First-principles data

Compound; Symmetry; Functional; ab-plane ρ × λ [10⁻¹⁶ Ω m²]; out-of-plane (c-axis) ρλ product [10⁻¹⁶ Ω m²]
WP; P-6m2; PBEsol; 11.88; 8.145